formula & system & method & result \\
\hline
pre-reaction complex of the gas-phase protolysis Zr(NH2)2Cl2 + NH3 → Zr(NH2)3Cl + HCl & singlet & ωB97X-D3(BJ) & S − ΣS(free reactants) at 298 K, 1 bar -143.9 J/(mol K); Hirshfeld partial charge summed over the first reactant's atoms -0.24 e \\
the reactant complex of the gas-phase oxidative addition MoCl4 + H2S → MoH(SH)Cl4 & triplet & ωB97X-D3(BJ) & S − ΣS(free reactants) at 298 K, 1 bar -135.4 J/(mol K); Hirshfeld partial charge summed over the first reactant's atoms -0.23 e; α minus β electron population on the first reactant's atoms 1.97 \\
the reactant complex of the gas-phase ligand exchange HfH3F + AlH3 → HfH4 + AlH2F & singlet & ωB97X-D3(BJ) & S − ΣS(free reactants) at 298 K, 1 bar -144.0 J/(mol K); length of the extra hafnium-aluminum bond connecting the two reaction partners 2.65 Å; Mayer bond order of the extra hafnium–aluminum bond connecting the two reactant fragments 0.52; length of the extra hafnium-hydrogen bond connecting the two reaction partners 2.13 Å; Mayer bond order of the extra hafnium–hydrogen bond connecting the two reactant fragments 0.33; length of the extra hydrogen-aluminum bond connecting the two reaction partners 1.66 Å \\
product-side complex along the gas-phase abstraction path from Ti(CH3)Cl3 + SiCl3 to Ti(CH3)Cl2 + SiCl4 & doublet & ωB97X-D3(BJ) & S − ΣS(free reactants) at 298 K, 1 bar -153.7 J/(mol K); length of the extra titanium-chlorine bond connecting the two reaction partners 2.54 Å; Mayer bond order of the extra titanium–chlorine bond connecting the two reactant fragments 0.36; Hirshfeld partial charge summed over the first reactant's atoms -0.36 e; α minus β electron population on the first reactant's atoms 0.96 \\
the reactant complex of the gas-phase protolysis WO(OH)Cl3 + H2O → WO(OH)2Cl2 + HCl & singlet & ωB97X-D3(BJ) & S − ΣS(free reactants) at 298 K, 1 bar -149.6 J/(mol K); Hirshfeld partial charge summed over the first reactant's atoms -0.17 e \\
pre-reaction complex of the gas-phase protolysis BCl2OH + H2O → BCl(OH)2 + HCl & singlet & ωB97X-D3(BJ) & S − ΣS(free reactants) at 298 K, 1 bar -116.1 J/(mol K); Hirshfeld partial charge summed over the first reactant's atoms -0.11 e \\
reactant complex of the gas-phase oxidative addition Cu(acac) + H2O → CuH(acac)(OH) & singlet; acac: acetylacetonate & ωB97X-D3(BJ) & S − ΣS(free reactants) at 298 K, 1 bar -124.8 J/(mol K); Hirshfeld partial charge summed over the first reactant's atoms -0.13 e \\
WOCl4···HCOOH reactant complex on the gas-phase addition pathway to W(HCOO)(OH)Cl4 & singlet & ωB97X-D3(BJ) & S − ΣS(free reactants) at 298 K, 1 bar -155.7 J/(mol K); Hirshfeld partial charge summed over the first reactant's atoms -0.14 e \\
the product complex of the gas-phase silylation Ni(Me-amd)2 + SiH4 → Ni(Me-amd)(SiH3) + HMe-amd & singlet; HMe-amd: N,N'-dimethylacetamidine, Me-amd: N,N'-dimethylacetamidinate & ωB97X-D3(BJ) & S − ΣS(free reactants) at 298 K, 1 bar -139.0 J/(mol K); Hirshfeld partial charge summed over the first reactant's atoms 0.10 e \\
pre-reaction complex of the gas-phase protonolysis ZnCl2 + (CH3)2NNH2 → Zn(CH3N(CH3)NH)Cl + HCl & singlet & ωB97X-D3(BJ) & S − ΣS(free reactants) at 298 K, 1 bar -146.4 J/(mol K); Hirshfeld partial charge summed over the first reactant's atoms -0.22 e \\
reactant complex of the gas-phase protolysis Pt(CH3)2Cp(OH) + H2O → Pt(CH3)Cp(OH)2 + CH4 & singlet & ωB97X-D3(BJ) & S − ΣS(free reactants) at 298 K, 1 bar -141.5 J/(mol K); Hirshfeld partial charge summed over the first reactant's atoms 0.10 e \\
the product complex of the gas-phase ligand exchange InF3 + BBr3 → InBrF2 + BBr2F & singlet & ωB97X-D3(BJ) & S − ΣS(free reactants) at 298 K, 1 bar -167.8 J/(mol K); length of the extra fluorine-boron bond connecting the two reaction partners 1.49 Å; Mayer bond order of the extra fluorine–boron bond connecting the two reactant fragments 0.81; Hirshfeld partial charge summed over the first reactant's atoms 0.20 e \\
pre-reaction complex of the gas-phase protolysis Hf(CH3O)3(NH2) + NH3 → Hf(CH3O)2(NH2)2 + CH3OH & singlet & ωB97X-D3(BJ) & S − ΣS(free reactants) at 298 K, 1 bar -147.0 J/(mol K); Hirshfeld partial charge summed over the first reactant's atoms -0.26 e \\
the product complex of the gas-phase ligand exchange Ti(CH3)F3 + Al(CH3)3 → Ti(CH3)2F2 + Al(CH3)2F & singlet & ωB97X-D3(BJ) & S − ΣS(free reactants) at 298 K, 1 bar -168.2 J/(mol K); length of the extra fluorine-aluminum bond connecting the two reaction partners 1.83 Å; Mayer bond order of the extra fluorine–aluminum bond connecting the two reactant fragments 0.56; Hirshfeld partial charge summed over the first reactant's atoms -0.08 e \\
product complex of the vapor-phase ligand redistribution AlH(CH3)2 + BBr3 → AlH(CH3)Br + BBr2CH3 & singlet & ωB97X-D3(BJ) & S − ΣS(free reactants) at 298 K, 1 bar -170.3 J/(mol K); length of the extra aluminum-boron bond connecting the two reaction partners 2.49 Å; Mayer bond order of the extra aluminum–boron bond connecting the two reactant fragments 0.19; length of the extra aluminum-bromine bond connecting the two reaction partners 2.35 Å; Mayer bond order of the extra aluminum–bromine bond connecting the two reactant fragments 0.80; length of the extra hydrogen-boron bond connecting the two reaction partners 1.27 Å \\
reactant complex of the gas-phase protolysis Ni(tmeda)ClF + HF → Ni(tmeda)F2 + HCl & triplet; tmeda: tetramethylethylenediamine & ωB97X-D3(BJ) & S − ΣS(free reactants) at 298 K, 1 bar -139.9 J/(mol K); length of the extra fluorine-hydrogen bond connecting the two reaction partners 1.41 Å; Mayer bond order of the extra fluorine–hydrogen bond connecting the two reactant fragments 0.21; Hirshfeld partial charge summed over the first reactant's atoms 0.16 e; α minus β electron population on the first reactant's atoms 2.00 \\
reactant complex of the gas-phase reaction Mo(MeCp)(CO)(NO) + SiF(OH)(OSiH3)2 → MoH(OSiF(OSiH3)2)(MeCp)(CO)(NO) & singlet; second reactant: a molecular model of a silanol beside a fluoride; surface modeled: silica & ωB97X-D3(BJ) & S − ΣS(free reactants) at 298 K, 1 bar -229.7 J/(mol K); length of the extra molybdenum-silicon bond connecting the two reaction partners 2.47 Å; Mayer bond order of the extra molybdenum–silicon bond connecting the two reactant fragments 0.78; length of the extra molybdenum-hydrogen bond connecting the two reaction partners 1.72 Å; Mayer bond order of the extra molybdenum–hydrogen bond connecting the two reactant fragments 0.62; Hirshfeld partial charge summed over the first reactant's atoms 0.23 e \\
the reactant complex of the gas-phase ligand exchange TaH(CH3O)4 + BH3 → TaH2(CH3O)3 + BH2OCH3 & singlet & ωB97X-D3(BJ) & S − ΣS(free reactants) at 298 K, 1 bar -161.9 J/(mol K); length of the extra tantalum-boron bond connecting the two reaction partners 2.50 Å; Mayer bond order of the extra tantalum–boron bond connecting the two reactant fragments 0.40; length of the extra hydrogen-boron bond connecting the two reaction partners 1.27 Å; Mayer bond order of the extra hydrogen–boron bond connecting the two reactant fragments 0.64; Hirshfeld partial charge summed over the first reactant's atoms 0.29 e \\
CoCl2···CH3CH2I precursor complex on the gas-phase oxidative-addition pathway to Co(C2H5)Cl2I & quartet & ωB97X-D3(BJ) & S − ΣS(free reactants) at 298 K, 1 bar -131.9 J/(mol K); Hirshfeld partial charge summed over the first reactant's atoms -0.28 e; α minus β electron population on the first reactant's atoms 2.91 \\
prereactive complex in the gas-phase abstraction reaction of H atoms with Ta(CH3O)5 forming Ta(CH3O)4(HCHO) and H2 & doublet & ωB97X-D3(BJ) & S − ΣS(free reactants) at 298 K, 1 bar -60.5 J/(mol K); Hirshfeld partial charge summed over the first reactant's atoms -0.01 e; α minus β electron population on the first reactant's atoms 0.02 \\
the reactant complex of the gas-phase ligand exchange Hf(N(CH3)2)3Cp + Zn(C2H5)2 → Hf(N(CH3)2)2(C2H5)Cp + Zn(N(CH3)2)(C2H5) & singlet & ωB97X-D3(BJ) & S − ΣS(free reactants) at 298 K, 1 bar -219.8 J/(mol K); length of the extra nitrogen-zinc bond connecting the two reaction partners 2.41 Å; Mayer bond order of the extra nitrogen–zinc bond connecting the two reactant fragments 0.16; Hirshfeld partial charge summed over the first reactant's atoms 0.23 e \\
reactant complex of the gas-phase abstraction Al(CH3CH(CH3)O)(CH3)2 + Cl → Al(CH3C(CH3)O)(CH3)2 + HCl & doublet & ωB97X-D3(BJ) & S − ΣS(free reactants) at 298 K, 1 bar -118.5 J/(mol K); length of the extra aluminum-chlorine bond connecting the two reaction partners 2.13 Å; Mayer bond order of the extra aluminum–chlorine bond connecting the two reactant fragments 1.10; Hirshfeld partial charge summed over the first reactant's atoms 0.25 e; α minus β electron population on the first reactant's atoms 0.97 \\
product complex (PC) for ZrF3I + HI → ZrF2I2 + HF (protolysis, gas phase) & singlet & ωB97X-D3(BJ) & S − ΣS(free reactants) at 298 K, 1 bar -123.8 J/(mol K); Hirshfeld partial charge summed over the first reactant's atoms -0.07 e \\
pre-reaction complex of the gas-phase protolysis RhClF2 + HF → RhF3 + HCl & triplet & ωB97X-D3(BJ) & S − ΣS(free reactants) at 298 K, 1 bar -121.0 J/(mol K); Hirshfeld partial charge summed over the first reactant's atoms -0.12 e; α minus β electron population on the first reactant's atoms 2.00 \\